Simulation summary

crystal  space group  case  theory  remark  result
Li3NbS2Se2  #35  +0.8% biaxial strain in the (100) plane  SOGGA  doubtful  mh* (harmonic average over directions) 1.748 m_0
C4H10S  P1  -  optB88-vdW  -  mh* (harmonic average over directions) 4.258 m_0
α-dimagnesium tricarbide  -  +2% biaxial strain in the (001) plane, other dimensions held  r2SCAN  doubtful  mh* (harmonic average over directions) 1.239 m_0
body-centered cubic argon  -  -  HSE06+D3  doubtful  mh* (harmonic average over directions) 3.733 m_0
carbon ditelluride (CTe2)  #136  -  LAK  -  mh* (harmonic average over directions) 0.469 m_0
C7H6N4Te  #2  -  rVV10  doubtful  mh* (harmonic average over directions) 2.696 m_0
InO4W  #164  -  r2SCAN  doubtful  mh* (harmonic average over directions) 3.105 m_0
indium orthotantalate (InTaO4)  #63  -  TPSS  -  mh* (harmonic average over directions) 1.519 m_0
higher manganese silicide Mn4Si7  -  +0.8% uniaxial strain along [001]  r2SCAN  -  mh* (harmonic average over directions) 1.986 m_0; E_strained − E_unstrained 0.845 meV atom⁻¹; σ_uniaxial (tensile > 0) 2.913 GPa
AuO7S2Ta  #63  -  r2SCAN+D3(BJ)  doubtful  mh* (harmonic average over directions) 5.916 m_0
As2CdMg2O8  #2  -  AM05  doubtful  mh* (harmonic average over directions) 3.485 m_0
Ba2O5W  #62  +2.25% shear strain between [001] and [100]  r2SCAN  doubtful  mh* (harmonic average over directions) 5.524 m_0
C2HfSi  #156  -  PBEsol  -  mh* (harmonic average over directions) 0.846 m_0
Mg8TiSi3Se16  Pm  -  PBEsol  -  mh* (harmonic average over directions) 0.734 m_0
CaMgRb2Sb2  #115  -1% uniaxial strain along [001]  PBEsol  doubtful  mh* (harmonic average over directions) 0.822 m_0
Na2Zn2AsP  P-4m2  -  vdW-DF-C09  doubtful: the gap is so narrow that the bands may be inverted  mh* (harmonic average over directions) 0.063 m_0
ordered MgTiIrIn0.5Al0.5  #115  -  WC  -  mh* (harmonic average over directions) 0.686 m_0
BrCl5Cs2Ge  #107  -  LDA  doubtful  mh* (harmonic average over directions) 1.717 m_0
ordered Zr0.25Ti0.75O2  #6  +1.2% uniaxial strain along [010]  PBEsol  -  mh* (harmonic average over directions) 1.478 m_0; E_strained − E_unstrained 1.539 meV atom⁻¹; σ_uniaxial (tensile > 0) 3.582 GPa
o-hafnium dioxide  #29  -0.75% uniaxial strain along [001]  PBEsol  -  mh* (harmonic average over directions) 2.012 m_0; E_strained − E_unstrained 0.648 meV atom⁻¹; σ_uniaxial (tensile > 0) -2.476 GPa
BrI5K2V  #107  -  r2SCAN  doubtful  mh* (harmonic average over directions) 1.003 m_0
As2N2OSTh4  #21  -  r2SCAN  -  mh* (harmonic average over directions) 0.331 m_0; median optical excitation energy 3.607 eV
Sr2SiCN4  C2/m  -2.4% biaxial strain in the (001) plane, other dimensions held  PBEsol  -  mh* (harmonic average over directions) 1.100 m_0; E_strained − E_unstrained 10.58 meV atom⁻¹; direction-averaged in-plane stress σip (positive for tension) -4.001 GPa
MgCu2SiSe4  I-42m  -  LDA  -  mh* (harmonic average over directions) 0.320 m_0